DFT results

Within r²SCAN molecular dynamics, the recoil ejection of TiO from the surface of initially bare TiN(100), then modified (N replaced by O: 1.4 per nm²) (kick along the outward normal to the group TiO as a whole with ligands that it shared with its neighbours, which has 4 Ti-N and 4 O-Ti bonds to the surface and whose Ti lies 0.20 Å below the highest atom, 0.71 nm² cell at 0 K, one trajectory after a recoil of 11.17 eV) is found to have a TiO center-of-mass kinetic energy along the surface normal at 109.96 fs of 1.01 eV and a TiO center-of-mass kinetic energy along the surface normal at 139.62 fs of 0.80 eV.